AlH3(N(CH3)3) adsorbed on Al/Sc-terminated Al3Sc(111) precovered with 2.5 (MeCp) per nm², A = 2.03 nm² by rev-vdW-DF2 (remark: the surface itself rearranges; the layer rearranges into a higher form than its reference, and a lower one may exist; it may split as it lands; may include a further rebuilding of the surface) => minimum bond length from adsorbed-species aluminum to surface scandium 3.12 Å, minimum bond length from adsorbed-species hydrogen to surface scandium 2.01 Å, internal Al-N bond length of the adsorbate 2.11 Å, internal C-N bond length of the adsorbate 1.48 Å, length of the longest Al-H bond within the adsorbed species 1.65 Å